First-principles data

a-InGaZnO (In:Ga:Zn = 1:1:2), O atom (bonded to 3 In and 1 Zn; 3.77 Å from the defect) at interstitial H (charge -1; as a hydroxyl; nearest metals Zn at 2.5 Å, Zn at 2.6 Å, Zn at 2.6 Å, Zn at 2.6 Å and In at 2.7 Å); HSE06 on r²SCAN geometries (remark: such values missed their lab check; a learned potential made the glass; it may ionize in a larger cell; metals trap two of the electrons, and in HSE06 such forms are almost never as stable as charge +1; includes a lasting rearrangement of the glass); quadrupole coupling C_Q of ¹⁷O: 1.92 MHz
one Ca atom on free-standing monolayer InSe with one Se vacancy in the upper face, at the transition state for passing through; r²SCAN+rVV10; height above the sheet's mid-plane: 1.16 Å; Bader charge of Ca: 1.38 e; Hirshfeld moment of Ca: 0.00 μB; net spin moment: 0.0 μB; shortest Ca-Se distance: 2.78 Å; shortest Ca-In distance: 2.96 Å
Si on Ti's site in a stack of amorphous HfO2 between TiN(001) electrodes, in the electrode's outer plane at interface 1, at a site bonded to 5 N + 1 O, 8.6×10¹³ per cm²; LAK (remark: one site in one model; only its sign was checked against measurements); shift of the electron barrier (positive if the effective work function rises): -0.09 eV
quartz (SiO2) in P3221, S_{O}–S_{O}, in its lowest form at each charge; HSE06 hybrid DFT (remark: the supercell may bias an open shell's anisotropy; not checked against measurements); change in formation energy at a hydrostatic volume change of -1.5% (charge +1, Fermi level at the valence band top): 85 meV; change in formation energy at a hydrostatic volume change of +1.5% (charge +1, Fermi level at the valence band top): -72 meV; change in formation energy at -2% biaxial strain in the (001) plane (charge +1, Fermi level at the valence band top): 235 meV; change in formation energy at +2% biaxial strain in the (001) plane (charge +1, Fermi level at the valence band top): -168 meV; change in formation energy at -1% strain under uniaxial stress along [100] in the most favourable orientation (charge +1, Fermi level at the valence band top): 53 meV; change in formation energy at +1% strain under uniaxial stress along [100] in the most favourable orientation (charge +1, Fermi level at the valence band top): -38 meV